Computed values

A substrate-free layer, 0.69 nm thick, parallel to the (100) plane of Ni in Fm-3m, no. 225 (4 atomic layers) was studied in RPBE on rescaled PBEsol geometries, where its maximum atomic magnetic moment equals 0.73 Bohr magnetons, its lowest signed atom-resolved magnetic moment (positive along the largest moment) equals 0.68 Bohr magnetons and its net magnetic moment per 4-atom cell (sum of atomic moments) equals 2.82 Bohr magnetons.